First-principles data

orthorhombic Si<sub>4</sub>TaW (010) in Cmmm, #65, 4.0 Å thick layer / DFT-PBEsol / mean distance to the nearest neighbour: 2.500 Å / distance between the film's outermost nuclei: 2.455 Å / shortest distance between two atoms: 2.455 Å
orthorhombic Cu<sub>2</sub>Ni (100) in Immm, #71, 3.7 Å thick layer / DFT-PBEsol / mean distance to the nearest neighbour: 2.391 Å / distance between the film's outermost nuclei: 2.415 Å / shortest distance between two atoms: 2.255 Å
monoclinic Ge<sub>2</sub>NiPd (010) in P2<sub>1</sub>/m, #11, 7.0 Å thick layer / DFT-PBEsol / mean distance to the nearest neighbour: 2.349 Å / distance between the film's outermost nuclei: 5.174 Å / shortest distance between two atoms: 2.281 Å
rock-salt SeSr (110), 6.6 Å thick layer / DFT-r2SCAN / mean distance to the nearest neighbour: 3.086 Å / distance between the film's outermost nuclei: 4.413 Å / shortest distance between two atoms: 3.042 Å
LuIn3 in Pm-3m, (111) surface, 7.8 Å film / DFT-PBEsol / mean distance to the nearest neighbour: 3.142 Å / distance between the film's outermost nuclei: 5.527 Å / shortest distance between two atoms: 3.110 Å
monoclinic Hf<sub>2</sub>S<sub>6</sub>Sn in C2/m, #12, two-dimensional structure, 1L nanosheet / r2SCAN+D3(BJ) / mean distance to the nearest neighbour: 2.521 Å / height between the outermost atoms: 3.041 Å / lattice constant a: 3.630 Å / lattice constant b: 19.00 Å
tetragonal AgCuIn<sub>4</sub> (100) in I422, #97, 13.5 Å thick layer / DFT-PBEsol / mean distance to the nearest neighbour: 2.739 Å / distance between the film's outermost nuclei: 12.26 Å / shortest distance between two atoms: 2.674 Å
rhombohedral F<sub>4</sub>KY (11-20) in R-3m, #166, 7.9 Å thick layer / DFT-PBEsol / mean distance to the nearest neighbour: 2.236 Å / distance between the film's outermost nuclei: 6.346 Å / shortest distance between two atoms: 2.107 Å
cubic As<sub>2</sub>Ni (001), 5.8 Å thick layer / DFT-PBE / mean distance to the nearest neighbour: 2.284 Å / distance between the film's outermost nuclei: 3.713 Å / shortest distance between two atoms: 2.275 Å
corundum V2O3 in R-3c, (0001) surface, 9.5 Å film / DFT-PBEsol / mean distance to the nearest neighbour: 1.879 Å / distance between the film's outermost nuclei: 8.307 Å / shortest distance between two atoms: 1.771 Å
β-AlGaO<sub>3</sub> (001), 22.2 Å thick layer / DFT-PBEsol / mean distance to the nearest neighbour: 1.799 Å / distance between the film's outermost nuclei: 21.22 Å / shortest distance between two atoms: 1.739 Å
rhombohedral Sc<sub>2</sub>SeTe<sub>2</sub> in R3m, #160, two-dimensional structure, number of layers: 3 / PBE+D3(BJ) / mean distance to the nearest neighbour: 2.774 Å / height between the outermost atoms: 26.16 Å / mean spacing of the layers: 9.727 Å
monoclinic O<sub>3</sub>Sn<sub>2</sub>Zn (100) in C2/m, #12, 4.4 Å thick layer / DFT-r2SCAN / mean distance to the nearest neighbour: 2.015 Å / distance between the film's outermost nuclei: 3.145 Å / shortest distance between two atoms: 1.976 Å
STaTe<sub>3</sub>W, two-dimensional structure / DFT-r2SCAN / mean distance to the nearest neighbour: 2.593 Å / height between the outermost atoms: 3.758 Å / lattice constant a: 3.541 Å / lattice constant b: 6.137 Å / mean distance from S to its 3 nearest neighbours: 2.423 Å / mean distance from Te to its 3 nearest neighbours: 2.779 Å
monoclinic NbO<sub>4</sub>Y (001) in P2/c, #13, 10.5 Å thick layer / DFT-PBEsol / mean distance to the nearest neighbour: 1.931 Å / distance between the film's outermost nuclei: 9.848 Å / shortest distance between two atoms: 1.816 Å
FeB-type HfSi in Pnma, (100) surface, 10.2 Å film / DFT (LDA) / mean distance to the nearest neighbour: 2.523 Å / distance between the film's outermost nuclei: 8.567 Å / shortest distance between two atoms: 2.404 Å
hexagonal BaSi<sub>2</sub> (11-20) in P6/mmm, #191, 4.1 Å thick layer / DFT-PBEsol / mean distance to the nearest neighbour: 2.679 Å / distance between the film's outermost nuclei: 2.430 Å / shortest distance between two atoms: 2.282 Å
monoclinic Pd<sub>2</sub>Se<sub>3</sub>Te (100) in P2<sub>1</sub>, #4, 6.1 Å thick layer / DFT-PBE / mean distance to the nearest neighbour: 2.433 Å / distance between the film's outermost nuclei: 4.727 Å / shortest distance between two atoms: 2.403 Å
MgHgZn2O4 in P3m1, (11-20) surface, 8.4 Å film / DFT-PBE / mean distance to the nearest neighbour: 1.977 Å / distance between the film's outermost nuclei: 7.531 Å / shortest distance between two atoms: 1.860 Å
InP (110), 4.2 Å thick layer / DFT-PBE / mean distance to the nearest neighbour: 2.510 Å / distance between the film's outermost nuclei: 2.574 Å / shortest distance between two atoms: 2.510 Å
fluorite CdF<sub>2</sub> (111), 9.5 Å thick layer / DFT-PBE / mean distance to the nearest neighbour: 2.379 Å / distance between the film's outermost nuclei: 7.979 Å / shortest distance between two atoms: 2.378 Å
monoclinic CoPdSi<sub>2</sub> (001) in P2<sub>1</sub>, #4, 14.0 Å thick layer / DFT-PBE / mean distance to the nearest neighbour: 2.349 Å / distance between the film's outermost nuclei: 12.97 Å / shortest distance between two atoms: 2.255 Å
alpha-Cl<sub>3</sub>Ti in R-3, #148, two-dimensional structure, number of layers: 2 / PBE+D3(BJ) / mean distance to the nearest neighbour: 2.413 Å / height between the outermost atoms: 8.713 Å / mean spacing of the layers: 5.896 Å
Y2HfO5 in Cmcm, (001) surface, 16.3 Å film / DFT-PBE / mean distance to the nearest neighbour: 2.105 Å / distance between the film's outermost nuclei: 14.42 Å / shortest distance between two atoms: 1.967 Å